Simulation summary

According to DFT-r2SCAN, BaAgAsTe₃ (P2₁/m) has a formation energy of -0.68 eV atom⁻¹.
At the rVV10 level, Hf₂SnS₆ (P-31m) shows a formation energy of -1.24 eV atom⁻¹.